Calculations on NiAl (Pm-3m) (in tension along [211], other stresses relaxed) with r2SCAN meta-GGA yield a minimum phonon frequency over q-points commensurate with a small supercell at a tensile strain of 17.5% (excluding acoustic modes at Γ, imaginary given as negative) of 2.03 THz.